{"compound": "Zr3NbN4", "space_group": "C2/m", "system": "(31-1)-oriented surface", "method": "DFT (r2SCAN)", "work function φ [eV]": 2.31}